Simulation summary

At the DFT (PBEsol) level, Nb₃Sb [Pm3̄n, No. 223] shows a density of electronic states g(E) within roughly 0.2 eV on either side of the Fermi level of 0.593 states/eV per atom.
At the DFT (PBEsol) level, MoGeSi [I4mm, No. 107] (+1.5% strain along [001], no Poisson relaxation) shows a density of electronic states g(E) within roughly 0.2 eV on either side of the Fermi level of 0.155 states/eV per atom, a mean Fermi speed of 4.346 10⁵ m/s, a strain energy Es of 3.973 meV/atom and an axial stress under uniaxial loading (tensile positive) of 5.947 GPa.